## AlB2-type yttrium diboride [P6/mmm, No. 191], (10-10) in-plane biaxial strain of -1.5%
WC results
computed E$_{gap}$: 0.00 eV
experiment: unstrained YB2 (P6/mmm): band gap 0 eV (metallic, no gap)